Hartree-Fock+SOC predicts that TaP (space group I41md, #109) (uniaxial strain ∥ [001]: +1%) has an energy difference ΔE with respect to the unstrained lattice of 1.511 meV atom⁻¹ and a uniaxial stress (+ tensile, − compressive) of 3.438 GPa.
When Cr3C2 (Pnma) is measured, the formation enthalpy is -21.008 kcal/mol (298 K). LDA predicts that Cr3C2 (space group Cmcm, #63) (remark: doubtful: it includes the strain energy of another functional's geometry) has a heat of formation of -0.2 eV atom⁻¹.